Simulation summary

With DFT (PBEsol), we obtain for a neutral vacancy on the N sublattice (V_N) (next to 1 Hf, 2 Ti and 3 Zr) in HfZr2TiN4 in I-4m2 (cell size N_atoms = 32) an electronic density of states near the Fermi level (within about 0.4 eV) of 0.388 states/eV per atom. With mBEEF, we obtain for a neutral vacancy on the Cr sublattice (V_Cr) (3-fold site) in Cr5B2Ge in I4/mcm (cell size N_atoms = 32) an electronic density of states near the Fermi level (within about 0.4 eV) of 0.837 states/eV per atom.